DFT results

According to hybrid DFT (HSE06), a nearest-neighbor V_As–B_Ga pair in zinc-blende AsGa (#216) (remark: the host may rearrange around B_Ga–v_As(-1); B_Ga–v_As can rearrange into a lower defect) has a charge-state transition level (+/−) referenced to the VBM of 0.96 eV and a charge-state transition level (+/−) under the CBM of 0.39 eV.